DFT results

orthorhombic Zr₂TiGeO₈ (C222, #21), vanadium dopant on a Ti site, 1 out of 4; r²SCAN; substitution energy E_sub: 2.42 eV